Computed values

With TM, we obtain for a Zn substitutional on Fe (Zn_{Fe}) in L21 Co2FeGe (substituted fraction x = 1/8) (remark: doubtful: it includes the strain energy of another functional's geometry) an energy of substitution of -0.21 eV.

With r2SCAN, we obtain for the (100) surface of Zr2CSi in Pmn21 (4.8 Å film) an average DOS within approximately ±0.2 eV of the Fermi level of 0.658 states/eV per atom.

Calculations on AlGa2Mg3 in #72 with LDA yield an average DOS within approximately ±0.4 eV of the Fermi level of 0.325 states/eV per atom.

Calculations on ZnAgZr4 (101) in #123 (thickness t = 9.4 Å) with LDA yield a work function φ of 3.56 eV.

Calculations on Hg4CdSSe4 (100) in #119 (thickness t = 4.3 Å) with r2SCAN yield an electron affinity χ of 4.22 eV.

With r2SCAN, we obtain for Y4SrSe5 (100) in #12 (thickness t = 11.8 Å) an average DOS within approximately ±0.2 eV of the Fermi level of 0.409 states/eV per atom.

Calculations on Bi2In6Co (10-10) in #189 (thickness t = 20.7 Å) with HSE06 (remark: doubtful: it includes the strain energy of another functional's geometry) yield a surface formation energy of 0.28 J/m².

With TASK, we obtain for a sheet of SbSe2 in C2/m (1 layer) an electron affinity χ of 3.38 eV.